First-principles data

Crystal; Space group; System; Functional; Remark; Result
orthorhombic-II HfO2; -; rhenium-on-hafnium substitution (Re_{Hf}), 1 in every 8 substituted; optB86b-vdW; doubtful: it includes the strain energy of another functional's geometry; ΔE_sub 9.0 eV
triclinic Ti2Ta4Nb(010) surface; P-1, No. 2; 18.3 Å slab; DFT-r2SCAN; -; average DOS within approximately ±0.2 eV of the Fermi level 1.335 states/eV per atom
Si3GeSn2; P3m1; Al substituting for Si (site 5 of 6), 1 in 18; DFT (LDA); doubtful: it includes the strain energy of another functional's geometry; ΔE_sub 0.3 eV
ScAlN2; P4/nmm; (100) surface, 12.3 Å film; HSEsol; -; calculated minimum direct band gap 1.765 eV
hexagonal RuB(10-10) surface; P6_3/mmc, No. 194; 7.4 Å slab; vdW-DF-C09; -; average DOS within approximately ±0.2 eV of the Fermi level 0.513 states/eV per atom
tetragonal MnPd14Ga; P4/mmm, No. 123; neutral hydrogen interstitial (H_{i}), 32 atoms/cell; DFT-r2SCAN; -; "average DOS within approximately ±0.4 eV of the Fermi level 0.989 states/eV per atom; spin polarization P close to the Fermi level -10.87 %; net μ_spin per cell 13.33 μB; maximum local spin moment 4.263 μB"
C16 Al2Cu; -; -; DFT-r2SCAN; -; average DOS within approximately ±0.4 eV of the Fermi level 0.319 states/eV per atom
tetragonal CaZnPtGe2; I-4m2, No. 119; -; PET-OMat-S (machine-learned potential); -; cell volume per atom 19 Å³ per atom
triclinic HgZn6Te7; P1, No. 1; arsenic-on-tellurium substitution (As_{Te}) (site 1 of 7), 1 in every 14 substituted; PET-MAD-S 1.6 (machine-learned potential); -; ΔE_sub 0.9 eV
rhombohedral Nb7Fe6(10-11) surface; R-3m, No. 166; 4.2 Å slab; DFT-r2SCAN; -; "mean nearest-neighbor separation 2.548 Å; height difference between the highest and lowest nuclei in the film 3.367 Å; shortest interatomic contact 2.368 Å"
orthorhombic ZrCoGe; Pnma, No. 62; -; DFT-HSE06; -; calculated VBM–CBM gap 0.0 eV
NaN3; R-3m; neutral Na interstitial, 32-atom cell, N-rich; DFT-PBEsol; -; defect formation energy 2.3 eV